TiCuH in P4/mmm, No. 123 by isotropic Eliashberg theory in PBEsol → superconducting transition temperature from isotropic Eliashberg theory 0.2 K
In2Te in P-3m1 by isotropic Eliashberg theory in PBEsol → superconducting transition temperature from isotropic Eliashberg theory 1.1 K
TaSiP in P4/nmm by isotropic Eliashberg theory in PBEsol → superconducting transition temperature from isotropic Eliashberg theory 0.0 K
CaPdN in P42/mmc by isotropic Eliashberg theory in PBEsol → superconducting transition temperature from isotropic Eliashberg theory 0.0 K